gaseous InBr3(thf), name: tribromo(tetrahydrofuran)indium
functional: G0W0@ωB97X-D3(BJ)//ωB97X-D3(BJ)
remark: not checked against measurements
binding energy of occupied level 20 (counted from the highest, with levels of like energy grouped): 25.2 eV
binding energy of occupied level 21 (counted from the highest, with levels of like energy grouped): 25.3 eV
binding energy of occupied level 22 (counted from the highest, with levels of like energy grouped): 25.3 eV
binding energy of occupied level 23 (counted from the highest, with levels of like energy grouped): 25.4 eV
binding energy of occupied level 24 (counted from the highest, with levels of like energy grouped): 26.2 eV
binding energy of occupied level 25 (counted from the highest, with levels of like energy grouped): 33.3 eV